formula & symmetry & case & theory & remark & result \\
\hline
HfTa2WSi2 & Fmm2 & - & hybrid DFT (HSE06) & - & average DOS within approximately ±0.4 eV of the Fermi level 0.448 states/eV per atom \\
SrIn₈ & I4/mmm, tetragonal & neutral Sr antisite on the In site (SrIn) (next to 11 In and 1 Sr), periodic cell with 27 atoms & DFT (LDA) & - & average DOS within approximately ±0.4 eV of the Fermi level 0.443 states/eV per atom \\
SrMgZn & P6̄m2, hexagonal & - & r2SCAN+D3(BJ) & - & average DOS within approximately ±0.4 eV of the Fermi level 0.708 states/eV per atom \\
Zr3TaCr8 & Cm & Y substituting for Zr (next to 12 Cr, 3 Ta and 1 Zr), 1 in 9 & r2SCAN+rVV10 & - & average DOS within approximately ±0.4 eV of the Fermi level 0.673 states/eV per atom \\
Hf₄FeSi & P4/mcc, tetragonal & - & DFT (r2SCAN) & - & average DOS within approximately ±0.4 eV of the Fermi level 0.916 states/eV per atom \\
Ba₃LaSn₂O₉ & P3̄m1, trigonal & - & r2SCAN+SOC & - & average DOS within approximately ±0.4 eV of the Fermi level 0.670 states/eV per atom \\
Co₂AlGe₂ & P3̄m1, trigonal & neutral missing Co atom (VCo), periodic cell with 30 atoms & BEEF-vdW & - & average DOS within approximately ±0.4 eV of the Fermi level 0.391 states/eV per atom \\
HfPd₃ & Pm3̄m, cubic & neutral Pd antisite on the Hf site (PdHf), periodic cell with 32 atoms & DFT (r2SCAN) & doubtful & average DOS within approximately ±0.4 eV of the Fermi level 0.288 states/eV per atom \\
CoPdNi2 & Cm & neutral Ni-on-Co antisite, 36-atom cell & SOGGA & - & average DOS within approximately ±0.4 eV of the Fermi level 1.292 states/eV per atom; spin polarisation of the electronic states near the Fermi level -64.25 %; total spin moment ms of the cell 28.58 Bohr magnetons; largest local magnetic moment (spin contribution) 1.800 Bohr magnetons \\
titanium sesquisulfide & P3̄1c, trigonal & - & r2SCAN-L & - & average DOS within approximately ±0.4 eV of the Fermi level 0.667 states/eV per atom \\
Pd₈Si₂S & P1̄, triclinic & neutral Pd antisite on the Si site (PdSi), periodic cell with 33 atoms & DFT (r2SCAN) & - & average DOS within approximately ±0.4 eV of the Fermi level 0.460 states/eV per atom \\
Ta4NbVN6 & P-6 & - & r2SCAN+SOC & - & average DOS within approximately ±0.4 eV of the Fermi level 0.158 states/eV per atom \\